First-principles data

DFT (LDA) gives Ba2SrSiO5 (space group I4/mcm) (remark: doubtful: it includes the strain energy of another functional's geometry) a mixing energy relative to Ba3SiO5 and Sr3SiO5 in the I4/mcm structure of 63.77 meV/atom.